First-principles data

clean TiN(100) vs. a-Al2O3 with 7.2 OH/nm², initial uptake of WF6 after the inhibitor acetic acid (100 Pa; a full layer wherever it stays), precursor partial pressure 10 Pa / transition-state theory on optB88-vdW//r²SCAN+rVV10 (no better than guessing on published processes) (remark: r2SCAN+rVV10 missed its lab check on sticking probabilities; first steps on ideal surfaces, not a film's selectivity; one patch of a glass that a learned potential made; the limits are for a further step that takes 1 s or no time; the slab has a lower form; this approach missed its lab check on selectivity; uptake on TiN(100) is rough) / log₁₀ of uptake rate on TiN(100) over Al2O3 (lower limit, 250 °C) 3.5 / upper bound on log10(r_TiN(100)/r_Al2O3) at 250 °C 16.2